| crystal | system | functional | remark | thermodynamic threshold energy at 0 K [eV] |
|---|---|---|---|---|
| Cl-loss channel forming Si(CF₃)Cl⁻ in DEA to gaseous Si(CF₃)Cl₂ | - | r2SCAN-D4//ωB97X-D3(BJ) | not checked against measurements | 1.62 |
| electron-induced dipolar dissociation of gaseous SbH₂Br into Br⁻ and SbH₂⁺ | - | ωB97M-V//ωB97X-D3(BJ) | not checked against measurements | 8.00 |
| the gas-phase ion-pair formation e⁻ + (CF3)2CHOH → CF3CHCF3⁺ (rearranged) + OH⁻ + e⁻ | parent molecule: hexafluoroisopropanol | B2GP-PLYP-D3(BJ)//ωB97X-D3(BJ) | not checked against measurements | 11.61 |
| electron-induced dipolar dissociation of gaseous SiH₂ClI into Cl⁻ and SiH₂I⁺ | - | B2GP-PLYP-D3(BJ)//ωB97X-D3(BJ) | not checked against measurements | 8.58 |
| gas-phase dissociative ionization e⁻ + SiCpF → SiF⁺ + Cp + 2 e⁻ | - | CCSD(T)//ωB97X-D3(BJ) | not checked against measurements | 10.62 |
| reaction SnCl₂(C₂H₄)(g) + e⁻ → SnCl(C₂H₄)⁺(g) + Cl(g) + 2e⁻ | - | PBE0-D3(BJ)//ωB97X-D3(BJ) | not checked against measurements | 10.49 |
| reaction TaHCl(g) + e⁻ → TaCl⁺(g) + H(g) + 2e⁻ | - | r2SCAN-D4//ωB97X-D3(BJ) | not checked against measurements; a ground state's spin is unsure | 10.32 |
| gas-phase reaction e + CHF₂Br → CHFBr + F⁺ + 2e | - | r2SCAN-D4//ωB97X-D3(BJ) | - | 22.42 |